First-principles data

* (10-10) NaAcPo$_{2}$ surface in R-3m, 8.3 Å thick layer: HSE06 γ$_{surf}$ 0.59 J/m^2
* (001) CsAlSe$_{2}$ surface in C2/c, 16.6 Å thick layer: HSE06 γ$_{surf}$ 0.41 J/m^2
* SrPtAuSn2 in P4/nmm, (100) surface, 7.0 Å film: GGA-PBEsol (remark: doubtful: the cell's symmetry or starting geometry may have kept it from a lower structure) γ$_{surf}$ 0.87 J/m^2
* ilmenite NiTiO3 in R-3, (11-20) surface, 10.0 Å film: GGA-PBEsol (remark: not the ground state) γ$_{surf}$ 1.44 J/m^2